First-principles data

At the ωB97M-V/SMD//B3LYP-D4 with no outer waters level, the water-solvated [VO(O2)(OH)(H2O)3] complex (distorted pentagonal bipyramidal, singlet, ligand bound by 2 O; ligand, in any protonation state: peroxide) shows a Wiberg bond order of the V–O bond to the ligand of 0.73, a WBI for the terminal V–oxo bond of 2.06, a vanadium–hydroxo Wiberg bond order (WBO) of 0.65, a WBI_min(V–OH2) of 0.12 and a highest Wiberg bond index (WBI) between V and a coordinated water molecule of 0.29.